Calculated properties

crystal; system; theory; remark; minimum eigenvalue of ΔPij = Pij(saddle) − ⟨Pij(ground state)⟩, averaged over orientations, P being the elastic dipole tensor (positive for expansion) [eV]; intermediate principal value of the saddle-point elastic dipole tensor relative to the orientation-averaged ground state (positive = expansive) [eV]; ΔP_max, largest principal elastic dipole of the transition state after subtracting the orientation-averaged ground-state dipole (positive for dilatation of the crystal) [eV]
c-AsB; diffusion of interstitial Zr, path: the lowest for long-range travel, charge 0; HSE06; not checked against measurements; -2.9; 4.5; 21.3